DFT results

According to r²SCAN, KRhO2 [P-3m1] has a mean electron effective mass of 1.08 m_e.
According to rVV10, WTeCl4 [P-1, no. 2] (remark: doubtful) has a mean electron effective mass of 2.18 m_e.
At the LDA level, GaCuTeS [Cc, no. 9] shows a mean electron effective mass of 0.08 m_e.
At the AK13 level, MgCu2SiS4 [I-42m, no. 121] (remark: doubtful) shows a mean electron effective mass of 1.15 m_e.
According to r²SCAN, HgCd4Se4Te [Imm2] has a mean electron effective mass of 0.06 m_e.
At the HSE level, PbAg2SiTe4 [I-42m, no. 121] shows a mean electron effective mass of 0.72 m_e.
According to HSE06+D3(BJ), Sn2HfS6 [R-3, no. 148] has a mean electron effective mass of 0.47 m_e.
According to HISS+SOC, AlInMgTe4 [I-4, no. 82] has a mean electron effective mass of 0.36 m_e.
At the HSE level, InAl4P3Bi2 [R3m, no. 160] shows a mean electron effective mass of 0.09 m_e.
At the r2SCAN+rVV10 level, TaRb2SBr5 [I4mm, no. 107] (remark: doubtful) shows a mean electron effective mass of 1.21 m_e.
According to r²SCAN, NaSrP [P-62m] (on the lattice of NaBaP) has a mean electron effective mass of 0.17 m_e.
At the LDA level, WCd3N4 [I-42m, no. 121] shows a mean electron effective mass of 0.76 m_e.
According to r²SCAN, AlNaS2 [I-42d, no. 122] has a mean electron effective mass of 0.30 m_e.
At the r2SCAN+SOC level, Tl2PdCl6 [Fm-3m, no. 225] shows a mean electron effective mass of 0.65 m_e.
At the GLLB-SC level, CdCaSe2 [R-3m, no. 166] shows a mean electron effective mass of 0.17 m_e.
At the WC level, CdKCsO2 [C2/m, no. 12] shows a mean electron effective mass of 0.29 m_e.
According to AM05, HgIn2Te2Se2 [P2] has a mean electron effective mass of 0.08 m_e.
According to MVS, CsAgTe [P63/mmc] has a mean electron effective mass of 0.20 m_e.
According to r2SCAN+D3(BJ), Al4PAsSb2 [I-4] has a mean electron effective mass of 0.32 m_e.
According to LDA, TaScBa2O6 [P4/mmm, no. 123] has a mean electron effective mass of 0.56 m_e.
According to r²SCAN, TlNa2PO4 [Imm2, no. 44] has a mean electron effective mass of 0.71 m_e.
At the r2SCAN+D3(BJ) level, KSnSe2S [P-1] shows a mean electron effective mass of 0.55 m_e.
At the r2SCAN+D3(BJ) level, ordered SrZn0.5Cd0.5OS [Cm, no. 8] shows a mean electron effective mass of 0.29 m_e.
According to WC, ordered CsNa1.5Li0.5As0.5P0.5 [Pm, no. 6] has a mean electron effective mass of 0.12 m_e.